* ScTi2B2O (space group Cmmm): DFT-PBE calculated E_g 0.00 eV